{"formula": "amorphous GaZnO_x (Ga/Zn = 2/1)", "case": "O atom (bonded to 2 Ga and 1 Zn; 2.74 Å from the defect) at an O vacancy (charge 0; the missing O was bonded to 3 Ga; nearest metals Ga at 1.4 Å, Ga at 1.6 Å, Ga at 2.0 Å, Zn at 3.4 Å and Ga at 3.5 Å)", "xc": "LAK on r²SCAN geometries", "remark": "such values missed their lab check; a learned potential made the glass", "nuclear quadrupole coupling constant C_Q of ¹⁷O [MHz]": 4.57}
{"formula": "AP-bilayer InTe of the GaSe type in AbbA CbbC stacking", "case": "registry given bottom first, anions in caps", "xc": "r²SCAN+rVV10", "interlayer distance between facing atomic planes [angstrom]": 3.347, "ω_shear (rigid layers) [cm-1]": 12.0, "out-of-plane rigid-layer mode frequency [cm-1]": 18.4}
{"formula": "monoclinic HfO2", "sg": "P21/c", "case": "W on Hf's site next to a vacancy of O, charge 0, spin 1, on the O site with 4 Hf at a mean 2.20 Å, about C1 symmetry, nucleus: W with 6 O at 2.06 to 2.19 Å, part of the defect and with the most spin", "xc": "r²SCAN on HSE06 geometries", "net spin within the atom's Voronoi cell [electrons]": 1.552}
{"formula": "a-SiOₓ (x = 1.75, Si40O70 model)", "case": "reaction Si-O + HBr → Si-Br + H-O of one molecule with one Si-O bond, for cleavage of one representative 1.63 Å bond between the attacked Si, bound to 3 O and 1 Si, and the leaving O, bridging 2 Si at 147°", "xc": "r²SCAN+rVV10", "remark": "this method missed its lab check on reaction energies; the glass is a bond-switching model; the attacked bond doesn't fully break", "ΔGr (T = 25 °C, pi = 1 bar for every gas) [eV]": 1.77, "ΔGr (T = 400 °C, pi = 1 bar for every gas) [eV]": 2.36, "ΔGr (T = 900 °C, pi = 1 bar for every gas) [eV]": 3.11}
{"formula": "cleavage of the Si–N bond of the silicon nitride cluster model Si(NH2)2(OH)-NHSiH3 by HF in aqueous solution", "case": "with 1 more explicit water and 1 M etchant, adduct-forming associative path", "xc": "LC-ωPBE-D3(BJ)/SMD//B3LYP-D4", "remark": "this method missed its lab check", "ΔG of the reactant complex vs. separated reactants (25 °C) [kJ/mol]": 0.1, "Gibbs free energy of the first transition state (Si-F bond formation) relative to the separated reactants at 25 °C [kJ/mol]": 15.2, "G(first intermediate, adduct) − G(separated reactants) at 25 °C [kJ/mol]": -55.5, "free energy of the second transition state (2 hydrogen transfers) with respect to the isolated reactants at 25 °C [kJ/mol]": 18.3, "free energy of intermediate 2 (an adduct) with respect to the isolated reactants at 25 °C [kJ/mol]": -2.3, "Gibbs free energy change from the isolated reactants to transition state 3 (silicon–nitrogen bond scission) at 25 °C [kJ/mol]": 9.8}
{"formula": "beta-trisilicon tetranitride", "case": "P-P pair (PSi–PSi), total magnetic moment 1 μB for q = +1 and 0 μB for q = 0, metastable configuration at q = +1", "xc": "HISS + one-dimensional multiphonon theory with HSE06 coupling", "remark": "it has rearranged away from the named sites; one charge is never the lowest (negative U); from an extrapolated curve; other routes probably dominate; depends on where the coupling is taken; such values missed their lab check badly, and real capture can be far faster", "direct nonradiative multiphonon electron capture cross section at T = 300 K, initial charge state +1 [cm²]": 4.4e-22}
{"formula": "α-cristobalite SiO2(101) with 4.9 Q³ silanols/nm²", "case": "C atom (in CH3AlClO3; bonded to 2 H, O and Al) of the adsorbed product of the step O-AlMeCl* + O3 → O-AlCl(CH2-OOOH)* (earlier: AlMe2Cl monomer binds at O-H and loses Me as CH4), adsorbate coverage of 0.61 per nm²", "xc": "PBEsol ΔSCF on r²SCAN+rVV10 geometries", "remark": "its lab check passed, but had no case like this; the product may have lower forms", "C 1s BE (vs. E_vac of the adsorbate-free surface, one-point calibration to experiment) [eV]": 291.10}
{"formula": "bare C54-TiSi2(001)", "case": "surface Si atom (bonded to 2 Si and 4 Ti, and to C of the adsorbate; 0.1 Å above the adsorbate-free surface's top heavy atom) beside intact adsorbed CF3, coverage 0.64 per nm²", "xc": "r²SCAN ΔSCF on r²SCAN+rVV10 geometries", "remark": "its lab check passed, but had no case like this; the thin slab distorts; the surface is metastable, as it has a lower form", "Si 2p3/2 BE (vs. EF, one-point calibration to experiment) [eV]": 99.47, "ΔBE(Si 2p3/2) vs. the substrate peak [eV]": 0.50, "Si 2p3/2 CLS in the initial-state approximation, relative to the substrate peak [eV]": 0.44, "final-state component of the Si 2p3/2 CLS (referenced to the substrate line) [eV]": 0.06}
{"formula": "thermal ALD of Ru on Ru(10-15) from Ru(PhEt)(chd), then O2", "case": "doses: 10 Pa for 2 s then 100 Pa for 10 s, with 5 s purges, PhEt: ethylbenzene, chd: 1,3-cyclohexadiene", "xc": "a mean-field microkinetic model on r²SCAN+rVV10//rev-vdW-DF2 (worse than guessing on published processes)", "remark": "this model missed its lab check; every site acts as a step edge in the model; the precursor already loosens a ligand as it lands; the model has no sink for the precursor's carbon, so any that stays limits growth; saturation is unsure, as dense layers rebuild the surface; no growth of Ru, with solid RuO2 favoured; that may be false, as this functional puts deposition too far uphill", "net Ru loading per cycle at T = 100 °C [atoms/nm²]": 0.00, "net Ru loading per cycle at T = 200 °C [atoms/nm²]": 0.00}
{"formula": "NiSi2", "sg": "Fm-3m", "case": "Mn on Ni's site", "xc": "RPBE on r²SCAN geometries", "remark": "not checked against measurements", "solution energy of Mn relative to bulk Mn and bulk Ni [eV]": -0.21}
{"formula": "anatase titanium(IV) oxide", "case": "Fe incorporated on the Ti sublattice (FeTi), total magnetic moment 5 μB for q = -1 and 4 μB for q = -2", "xc": "HSE06 hybrid DFT", "(-2/-1) thermodynamic transition level above the valence band edge [eV]": 3.63, "(-2/-1) thermodynamic transition level below the conduction band edge [eV]": 0.05}
{"formula": "third transition state in the aqueous cleavage of the Si-N bond of Si(NH2)3-N(SiH3)2 (a cluster model of silicon nitride) by H2O2 (keeping its O-O bond)", "case": "3 further explicit waters, etchant at 1 mol/L, associative path; at this point: Si-O forms and H transfer", "xc": "B3LYP-D4/C-PCM", "internuclear distance of the scissile Si–N bond to the leaving group [angstrom]": 1.782, "imaginary-mode frequency νi (magnitude) [cm-1]": 122, "length of the forming Si–O bond [angstrom]": 2.303, "bond angle between the attacking and departing groups [deg]": 171}
{"formula": "a-InGaZnO (In:Ga:Zn = 1:4:1)", "case": "O atom (neighbours Ga at 1.81 Å (which has 4 O), Zn at 2.03 Å (4 O), In at 2.12 Å (6 O)), no defects, quench #6, broadening = 1 eV, energy calibrated to expt. ZnO peak", "xc": "LAK with a full core hole on r²SCAN geometries", "remark": "such values missed their lab check; a learned potential made the glass", "O K-edge absorption threshold (taken at a cross-section of 0.25 Mb) [eV]": 531.84, "center of mass of the O K-edge XAS spectrum between 528 and 548 eV [eV]": 538.41, "E_peak (O K-edge XAS, peak 1 of 2) [eV]": 533.4, "O K-edge absorption peak energy (2nd of 2 peaks) [eV]": 537.9}
{"formula": "AlN(0001) surface with three F atoms per four surface Al atoms", "case": "surface Al atom (bonded to F and 3 N; 1.7 Å below the adsorbate-free surface's top heavy atom) beside intact adsorbed BCl3, adsorbate coverage of 1.00 per nm²", "xc": "HSE06 ΔSCF on r²SCAN+rVV10 geometries", "remark": "its lab check passed, but had no case like this; the slab has an unscreened polarization field; the slab's own field lowers the top's lines by roughly 0.55 eV against the substrate's; a bond of the surface opens", "ΔBE(Al 2p3/2) vs. the substrate peak [eV]": -0.33}
{"formula": "h-BN", "sg": "P63/mmc", "case": "B on N's site next to Mg on B's site, at the measured lattice, charge 0, spin 1/2, about C1 symmetry, nucleus: N with 3 B at 1.45 to 1.47 Å, 2.52 Å from the atom with the most spin", "xc": "r²SCAN on HSE06 geometries", "net spin within the atom's Voronoi cell [electrons]": 0.020}
{"formula": "cyclo-C(CHCH)CH(O)CHCHCH adsorbed on Rh(100)", "xc": "rev-vdW-DF2", "sum of net atomic Bader charges over the adsorbate [e]": -0.79, "work function change upon adsorption at one adsorbate per 1.16 nm² [eV]": -0.89, "upper end of the adsorbate's harmonic vibrational spectrum [cm-1]": 3081}
{"formula": "an As vacancy near the interface of pseudomorphic In0.5Al0.5As on In0.5Ga0.5As(001)", "case": "9.5 Å into the In0.5Ga0.5As from interface 2, at a site bonded to 2 Ga + 2 In", "xc": "r2SCAN meta-GGA", "remark": "one site in one model; one charge is only metastable; the same calculation in HSE06 missed its lab check", "+3/+1 trap level above the In0.5Ga0.5As valence band edge [eV]": -0.52, "+1/0 trap level above the In0.5Ga0.5As valence band edge [eV]": 0.51}
{"formula": "shorted capacitor of wurtzite Al0.67Sc0.33N (0001) on Al(111) and under Ru(0001)", "case": "8 cation planes thick, ordered alloy with zigzag chains of the rarer cation, fcc Al and hcp Ru strained to fit the film, abrupt single-domain model, at the top electrode", "xc": "PBEsol with a finer k-mesh on r²SCAN+rVV10 geometries", "remark": "the same calculation in r2SCAN+rVV10 missed its lab check; an electrode reconstructed; includes any change in the interface's bonding", "n-type Schottky barrier for P away from the electrode relative to P toward it [eV]": -0.47}
{"formula": "TaN(001)–amorphous HfO2–TaN(001) junction with O added at an areal density of 4.8 nm⁻²", "case": "added Al atom (bonded to 1 O at 1.78 Å and 4 N at 1.93 to 2.23 Å; in the electrode's outer plane) at Al on Ta's site (in the electrode's outer plane) in a stack", "xc": "LAK ΔSCF on r²SCAN geometries", "remark": "atoms' shifts narrowly missed their lab check; one small model of the interface; the stack has a lower, rebuilt form; the oxide's binding energies are probably too high", "Fermi-level-referenced Al 2p binding energy (calibrated with one measured line) [eV]": 74.81}
{"formula": "H_i in a-Sn-Zn-O (Sn:Zn = 1:1)", "case": "average over sites, Fermi energy at the conduction band bottom, with respect to ½H2", "xc": "HSE06 hybrid DFT", "remark": "a learned potential made the glass; not checked against measurements", "defect formation energy, q = +1 [eV]": -0.91, "ΔEf for q = -1, considering only hydridic H for q = -1 [eV]": 1.24}
{"formula": "initially bare Cu2O(111), after adsorbing 4.8 HBr per nm²", "case": "removal of one surface atom as CuBr(g), 1.24 nm² cell", "xc": "RPBE//r²SCAN+rVV10", "remark": "not checked against measurements; a rebuilt layer, which a real surface needn't reach; an upper bound", "removal energy of the most easily removed site found, with surface species providing any ligands [eV]": 1.46}
{"formula": "bare Si0.5Ge0.5(100), with buckled dimers (p(2×2))", "case": "C atom (bonded to 2 C and O) of intact adsorbed acetylacetone (enol), coverage 0.82 per nm²", "xc": "HSE06 ΔSCF on r²SCAN+rVV10 geometries", "remark": "one random arrangement of the alloy; less sure, as electrons probably drifted into a level that the hole pulls down", "C 1s BE (vs. E_vac of the adsorbate-free surface, one-point calibration to experiment) [eV]": 290.89}
{"formula": "initially clean SrO-ended tetragonal SrTiO3(001) slab in which 0.8 O nm⁻² have each been replaced by 2 Cl", "case": "periodic surface cell, 1.21 nm² in area", "xc": "r²SCAN+rVV10", "highest occupied state of the slab's upper half relative to the vacuum level [eV]": -5.65, "conduction band minimum of the slab's upper half relative to vacuum [eV]": -3.15}
{"formula": "Al1 In1 P2", "sg": "P-4m2", "case": "Zr incorporated on the In sublattice (ZrIn)", "xc": "DD-RSH-CAM", "d_min(Zr–P), q = +1 [angstrom]": 2.52, "displacement of Zr from the lattice site in charge state +1 [angstrom]": 0.02, "d_min(Zr–P), q = -1 [angstrom]": 2.54, "displacement of Zr from the lattice site in charge state -1 [angstrom]": 0.01}